Calculated properties

MgZnO2 (Pmc21) with Ce on 6.25% of the Mg sites (1.3×10²¹ cm⁻³), ordered alloy, periodic array of neutral dopants, at the undoped r2SCAN lattice, no spin-orbit coupling / TASK on r²SCAN geometries (remark: not checked against measurements) / mean energy of the minority-spin Ce f level in the conduction band (above the valence band edge): 6.11 eV / bottom of the minority-spin Ce f level in the conduction band (above the valence band edge): 5.57 eV / top of the minority-spin Ce f level in the conduction band (above the valence band edge): 6.82 eV / filling of the minority-spin Ce f level in the conduction band: 0.0 % / share on Ce of the minority-spin Ce f level in the conduction band: 85 %